| crystal | space group | system | theory | remark | result |
|---|---|---|---|---|---|
| hafnium zirconate | Pc, #7 | tungsten replacing hafnium complexed with scandium replacing hafnium, polar orthorhombic phase, Hf and Zr in alternate (001) planes, charge 0, spin 1/2, about C1 symmetry, nucleus: Zr with 7 O at 2.03 to 2.27 Å, 3.41 Å from the atom with the most spin | PBEsol on HSE06 geometries | not checked against measurements | quadrupole coupling eQVzz/h of ⁹¹Zr -24.9 MHz |
| monoclinic ZrO2 | P21/c | C on O's site next to F on O's site, charge 0, spin 1/2, on the O site with 4 Zr at a mean 2.21 Å and the O site with 3 Zr at a mean 2.09 Å, about C1 symmetry, nucleus: Zr with 6 O at 2.07 to 2.33 Å and 1 C at 2.20 Å, 2.2 Å from the atom with the most spin | DFT-HSE06 | this charge is never the stable one; the sign means little, as η is near 1 | quadrupole coupling eQVzz/h of ⁹¹Zr -31.7 MHz; field-gradient asymmetry η 0.92 |